Calculated properties

optB86b-vdW run on Ge2 N4 Si1 (space group #9), -1.5% equibiaxial strain in (010) finished: electron band mass = 0.31 m_0
r2SCAN run on ordered Hf0.5Ti0.5Se2 (space group #65), at a pressure of 6 GPa finished: calculated band gap = 0.00 eV